First-principles data

Crystal	Space group	Case	Theory	Result
MgHg3S4	Pm	-	r²SCAN	mean distance d_avg of the 4 nearest atoms from the Hg site 2.567 Å
TiZrS2Se2	P3m1, no. 156	-3% biaxial strain in the (0001) plane	optB88-vdW	atomic volume 21.7 Å³ per atom